Relaxed structures from a DFT study of SiMe2(NMe2)2 adsorbed on bare hexagonal La2O3(0001)

They can include metastable forms and reference structures, such as a clean host or a free molecule. Learned potentials proposed many of the starting structures, and made any amorphous part.

A slab (C6H18La36N2O54Si), relaxed in r2SCAN+rVV10 with the first 45 atoms held:
117
Lattice="11.7859 0 0 -5.893 10.2069 0 0 0 31" pbc="T T F"
O 1.963 1.134 5
O 5.891 1.134 5
O 9.82 1.134 5
O -0.001 4.536 5
O 3.927 4.536 5
O 7.856 4.536 5
O -1.966 7.938 5
O 1.963 7.938 5
O 5.891 7.938 5
La -0.001 2.267 5.603
La 3.928 2.267 5.603
La 7.856 2.267 5.603
La -1.965 5.67 5.603
La 1.963 5.67 5.603
La 5.892 5.67 5.603
La -3.93 9.072 5.603
La -0.001 9.072 5.603
La 3.928 9.072 5.603
O 3.926 0 7.106
O 7.855 0 7.106
O 11.784 0 7.106
O 1.962 3.402 7.106
O 5.891 3.402 7.106
O 9.819 3.402 7.106
O -0.002 6.805 7.106
O 3.926 6.805 7.106
O 7.855 6.805 7.106
La 1.96 1.131 8.585
La 5.888 1.131 8.585
La 9.817 1.131 8.585
La -0.005 4.533 8.585
La 3.924 4.533 8.585
La 7.853 4.533 8.585
La -1.969 7.936 8.585
La 1.96 7.936 8.585
La 5.888 7.936 8.585
O -0.004 2.265 9.241
O 3.924 2.265 9.241
O 7.853 2.265 9.241
O -1.968 5.668 9.241
O 1.96 5.668 9.241
O 5.889 5.668 9.241
O -3.933 9.07 9.241
O -0.004 9.07 9.241
O 3.924 9.07 9.241
O 1.993 1.125 11.045
O 9.785 1.124 11.038
O 5.888 1.154 11.046
O -0.006 4.55 10.993
O 3.883 4.51 11.027
O 7.898 4.512 11.018
O -1.984 7.916 11.019
O 1.977 7.917 11.023
O 5.888 7.991 11.069
La -0.006 2.265 11.696
La 3.939 2.272 11.709
La 7.841 2.274 11.704
La -1.956 5.661 11.669
La 1.946 5.659 11.669
La 5.892 5.66 11.673
La -3.908 9.08 11.698
La -0.005 9.062 11.658
La 3.902 9.084 11.698
O 5.906 3.575 13.047
O -1.885 10.106 13.116
O 1.878 10.118 13.123
O -1.769 3.371 13.246
O 1.747 3.383 13.241
O 3.961 6.724 13.162
O 7.816 6.723 13.155
O -0.003 6.787 13.172
O -0.008 0.177 13.276
La 5.894 1.036 14.564
La 3.951 4.602 14.64
La 7.825 4.593 14.645
La -1.934 7.922 14.64
La 1.927 7.923 14.641
La 2.001 1.137 14.718
La 9.778 1.14 14.735
La -0.003 4.56 14.673
La 5.888 7.939 14.656
O 3.999 2.283 14.919
O 7.778 2.279 14.969
O -3.894 9.035 15.132
O 3.886 9.036 15.141
O -1.969 5.684 15.25
O 1.961 5.686 15.255
O 5.888 5.7 15.345
O -0.003 9.046 15.338
O 0.005 2.31 15.828
H -1.912 3.798 16.887
H 1.942 3.792 16.875
H -5.002 9.498 17.085
H 5.013 9.5 17.095
H 3.56 3.118 17.179
H 8.257 3.133 17.211
N 1.994 1.707 17.266
N 9.818 1.715 17.288
Si 0.011 1.641 17.404
C 2.499 3.058 17.466
C 9.321 3.069 17.488
C 5.902 9.954 17.535
H 3.881 0.96 17.835
H 7.937 0.98 17.887
H -3.321 9.983 17.919
H 3.348 9.997 17.958
C 2.816 0.825 18.083
C 9.003 0.84 18.121
H 2.438 3.381 18.515
H 9.396 3.397 18.535
H 5.907 9.682 18.596
H 0.03 3.644 18.947
C 0.025 2.556 19.063
H 2.72 1.03 19.163
H 9.116 1.05 19.198
H 0.908 2.298 19.65
H -0.855 2.309 19.66

A slab (C6H18La36N2O54Si), relaxed in r2SCAN+rVV10 with the first 45 atoms held:
117
Lattice="11.7859 0 0 -5.893 10.2069 0 0 0 31" pbc="T T F"
O 1.963 1.134 5
O 5.891 1.134 5
O 9.82 1.134 5
O -0.001 4.536 5
O 3.927 4.536 5
O 7.856 4.536 5
O -1.966 7.938 5
O 1.963 7.938 5
O 5.891 7.938 5
La -0.001 2.267 5.603
La 3.928 2.267 5.603
La 7.856 2.267 5.603
La -1.965 5.67 5.603
La 1.963 5.67 5.603
La 5.892 5.67 5.603
La -3.93 9.072 5.603
La -0.001 9.072 5.603
La 3.928 9.072 5.603
O 3.926 0 7.106
O 7.855 0 7.106
O 11.784 0 7.106
O 1.962 3.402 7.106
O 5.891 3.402 7.106
O 9.819 3.402 7.106
O -0.002 6.805 7.106
O 3.926 6.805 7.106
O 7.855 6.805 7.106
La 1.96 1.131 8.585
La 5.888 1.131 8.585
La 9.817 1.131 8.585
La -0.005 4.533 8.585
La 3.924 4.533 8.585
La 7.853 4.533 8.585
La -1.969 7.936 8.585
La 1.96 7.936 8.585
La 5.888 7.936 8.585
O -0.004 2.265 9.241
O 3.924 2.265 9.241
O 7.853 2.265 9.241
O -1.968 5.668 9.241
O 1.96 5.668 9.241
O 5.889 5.668 9.241
O -3.933 9.07 9.241
O -0.004 9.07 9.241
O 3.924 9.07 9.241
O 1.962 1.136 11.032
O 5.889 1.128 11.028
O 9.816 1.135 11.032
O -0.004 4.532 11.024
O 3.937 4.537 11.039
O 7.841 4.537 11.039
O -1.955 7.936 10.999
O 1.947 7.936 10.999
O 5.889 7.926 11.062
La -0.004 2.273 11.671
La 3.93 2.27 11.69
La 7.847 2.27 11.69
La -1.972 5.674 11.687
La 1.965 5.674 11.687
La 5.889 5.657 11.718
La -3.907 9.062 11.668
La -0.004 9.064 11.672
La 3.899 9.062 11.668
O -3.83 6.863 13.135
O 3.822 6.862 13.136
O -0.004 0.009 13.195
O 5.889 3.341 13.16
O -1.951 3.4 13.184
O 1.943 3.401 13.185
O -0.003 6.79 13.164
O -1.971 10.176 13.154
O 1.963 10.176 13.153
La 5.889 1.102 14.629
La 5.889 8.003 14.58
La 1.943 1.128 14.652
La 9.835 1.128 14.652
La -0.002 4.529 14.653
La 3.92 4.515 14.741
La 7.86 4.514 14.74
La -1.977 7.931 14.66
La 1.969 7.931 14.66
O 5.891 5.73 15.043
O 3.912 2.223 15.262
O 7.866 2.222 15.259
O -0.004 2.269 15.319
O -1.953 5.664 15.319
O 1.947 5.664 15.322
O -3.941 9.073 15.3
O -0.004 9.063 15.269
O 3.933 9.073 15.3
H 5.002 1.79 17.327
H 6.777 1.786 17.324
H -3.191 6.292 17.431
H 3.218 6.311 17.421
H 4.951 6.627 17.37
H 6.866 6.622 17.353
H -2.331 4.228 17.512
H 2.338 4.251 17.519
N 4.407 4.595 17.588
N 7.388 4.587 17.587
H 3.299 2.801 17.828
H 8.485 2.785 17.827
C 4.183 6.025 17.85
C 7.621 6.016 17.847
C 5.891 2.059 17.904
C 8.58 3.846 18.048
C 3.212 3.862 18.051
Si 5.896 3.891 18.254
H 5.891 1.473 18.825
H 4.162 6.261 18.923
H 7.628 6.256 18.92
H 3.032 3.993 19.128
H 8.763 3.979 19.124
C 5.897 4.188 20.106
H 5.897 5.247 20.372
H 5.018 3.733 20.569
H 6.775 3.732 20.57

A slab (C6H18La36N2O54Si), relaxed in r2SCAN+rVV10 with the first 45 atoms held:
117
Lattice="11.7859 0 0 -5.893 10.2069 0 0 0 31" pbc="T T F"
O 1.963 1.134 5
O 5.891 1.134 5
O 9.82 1.134 5
O -0.001 4.536 5
O 3.927 4.536 5
O 7.856 4.536 5
O -1.966 7.938 5
O 1.963 7.938 5
O 5.891 7.938 5
La -0.001 2.267 5.603
La 3.928 2.267 5.603
La 7.856 2.267 5.603
La -1.965 5.67 5.603
La 1.963 5.67 5.603
La 5.892 5.67 5.603
La -3.93 9.072 5.603
La -0.001 9.072 5.603
La 3.928 9.072 5.603
O 3.926 0 7.106
O 7.855 0 7.106
O 11.784 0 7.106
O 1.962 3.402 7.106
O 5.891 3.402 7.106
O 9.819 3.402 7.106
O -0.002 6.805 7.106
O 3.926 6.805 7.106
O 7.855 6.805 7.106
La 1.96 1.131 8.585
La 5.888 1.131 8.585
La 9.817 1.131 8.585
La -0.005 4.533 8.585
La 3.924 4.533 8.585
La 7.853 4.533 8.585
La -1.969 7.936 8.585
La 1.96 7.936 8.585
La 5.888 7.936 8.585
O -0.004 2.265 9.241
O 3.924 2.265 9.241
O 7.853 2.265 9.241
O -1.968 5.668 9.241
O 1.96 5.668 9.241
O 5.889 5.668 9.241
O -3.933 9.07 9.241
O -0.004 9.07 9.241
O 3.924 9.07 9.241
O 1.958 1.129 11.027
O 5.891 1.129 11.031
O 9.823 1.127 11.002
O -0.009 4.537 11.033
O 3.92 4.536 11.03
O 7.854 4.532 11.032
O -1.967 7.935 11.026
O 1.954 7.936 11.037
O 5.89 7.938 11.025
La -0.01 2.261 11.675
La 3.922 2.259 11.677
La 7.868 2.255 11.675
La -1.974 5.675 11.693
La 1.956 5.668 11.677
La 5.891 5.674 11.676
La -3.925 9.065 11.697
La -0.014 9.071 11.696
La 3.926 9.077 11.678
O 3.919 0.03 13.145
O 7.904 0.019 13.147
O 9.823 3.349 13.148
O 7.822 6.795 13.149
O 11.773 0.001 13.164
O 1.949 3.401 13.17
O 5.889 3.397 13.176
O -0.021 6.799 13.173
O 3.923 6.806 13.172
La 1.962 1.135 14.648
La 5.881 1.159 14.64
La -0.002 4.513 14.64
La 7.822 4.518 14.634
La 1.984 7.94 14.642
La 9.815 1.13 14.672
La 3.915 4.54 14.663
La 5.894 7.928 14.66
La -1.918 7.902 14.758
O -1.995 5.621 15.207
O 0.027 9.102 15.192
O 0.002 2.264 15.284
O 3.914 2.277 15.275
O 7.847 2.264 15.286
O 1.953 5.672 15.275
O 5.879 5.666 15.28
O -3.919 9.069 15.25
O 3.932 9.063 15.285
H -2.637 9.901 17.174
H 0.318 5.451 17.303
H -3.818 7.957 17.291
H 4.83 0.467 17.471
H 1.371 7.404 17.471
H -1.402 5.23 17.706
H -3.567 6.292 17.831
C 3.87 0.184 17.936
N -0.667 7.197 17.919
H 0.542 8.923 17.87
C -0.485 5.747 17.99
C 0.617 7.866 18.121
H 3.371 1.119 18.221
C -3.582 7.334 18.16
H 7.388 7.446 18.879
Si -1.964 7.817 18.944
H -0.173 5.407 18.99
N -1.836 9.528 19.081
H 1 7.766 19.151
H 5.821 0.273 19.783
C -1.075 10.182 20.126
H 4.304 0.884 20.459
H -2.119 6.02 20.624
C -1.835 7.075 20.655
H -0.955 9.529 20.989
H -0.826 7.126 21.071
H -2.512 7.574 21.352
